First-principles data

crystal  space group  case  functional  remark  result
Cu3PtO6  Cmmm  -  r²SCAN  -  energy of formation -0.5 eV per atom
YMnSi  P4/nmm  -  r2SCAN+rVV10  -  density 4.98 g/cm³; energy above competing phases -15 meV/atom; cohesive energy 4.89 eV/atom; states at Fermi level 0.39 per eV per atom
IrSn2  Fm-3m  -  r²SCAN  -  bulk modulus 130 GPa
Bi12SnO20  I23  (111) face  r²SCAN  -  surface energy 0.6 J/m²
Au2Al2TeSe3  C2  -  the study of doping limits (r2SCAN+rVV10, against HSE06's band edges)  -  n-type doping limit below the conduction-band bottom 1.49 eV
ordered HgSe0.5S0.5  P3121  -  r2SCAN+rVV10  -  bulk modulus 25 GPa
cadmium diarsenide  I4122  (321) face  r2SCAN+rVV10  -  surface energy 0.7 J/m²
VNi4Zn3  I4/mmm  -  r²SCAN  -  spin polarisation of the current, negative for the minority spin 8 %; lowest plasma frequency of any direction 3.09 eV; highest plasma frequency of any direction 4.00 eV; resistivity times mean free path 13.8 10⁻¹⁶ Ω m²; resistivity times mean free path, along the best axis 10.2 10⁻¹⁶ Ω m²; resistivity times mean free path, along the worst axis 16.7 10⁻¹⁶ Ω m²
Pd7TlGe2  C2/m  -  r²SCAN  -  energy of formation -0.4 eV per atom
ordered Hf0.5Ti0.5N  C2/m  -  r²SCAN  -  volume 11 Å³ per atom
Pt3P2S8  P-3m1  -  r2SCAN+rVV10  no self-trapped carrier was found  hole self-trapping energy 0.00 eV
Mn2As3O6Br  P2/c  -  r2SCAN+U+rVV10  -  bulk modulus 31 GPa